First-principles data

Formula  Space group  Functional  Bulk modulus B [GPa]  lab value
ScAlO3  R-3, rhombohedral  LDA  223  ScAlO3 (GdFeO3-type perovskite, Pnma): bulk modulus = 218 GPa (isothermal, from high-pressure compression)